Calculated properties

We ran DFT (r2SCAN) on stannous monofluorophosphate (SnPO3F) (P1, no. 1) and found that its low-frequency dielectric constant is 5.9.